{"formula": "bare Ru(0001)", "case": "surface Ru atom (bonded to 9 Ru, and to Ru of the adsorbate; level with the adsorbate-free surface's top heavy atom; one of 3 alike) beside the adsorbed product of the step RuCp2 → Ru(C5H5)* + C5H5*, coverage 0.99 per nm²", "xc": "r2SCAN+rVV10", "remark": "the product may have lower forms", "lower end of the Ru–Ru bond-length range [Å]": 2.56, "longest Ru–Ru bond [Å]": 2.94, "ruthenium–ruthenium bond length to the adsorbed species [Å]": 2.42}